Calculated properties

substitutional Mg on Al sites at the Σ5 (210)[001] STGB in L1₂ Al3Sc (with 0.89 solute atoms per square nanometre) was studied in DFT-PBEsol (remark: not checked against measurements), where its lowest segregation energy relative to the same kind of site in bulk Al3Sc (negative if bound) equals -0.18 eV.